Simulation summary

| crystal | system | method | remark | result |
|---|---|---|---|---|
| single oxygen vacancy with an added NH unit near the amorphous SiO2/amorphous InGaZnO4 heterointerface | 6.4 Å from interface 1 on the amorphous InGaZnO4 side | HSE06 | one site in one model; not checked against measurements | binding energy (positive if bound) relative to a free NH radical (charge +1 before and after) 3.47 eV; binding energy (positive if bound) relative to a free NH radical (charge 0 before and after) 4.65 eV |
| single oxygen vacancy with an added NH unit near the amorphous HfO2/amorphous In2O3 heterointerface | 0.6 Å from interface 1 on the amorphous In2O3 side | HISS | one site in one model; a lower structure may be missing; includes a wider rearrangement of the stack; not checked against measurements | binding energy (positive if bound) relative to a free NH radical (charge +2 before and after) 2.80 eV |